Simulation summary

Calculations on HfSn2GeO8 (Imm2) with DD-r2SCANH yield a calculated minimum direct energy gap of 4.641 eV.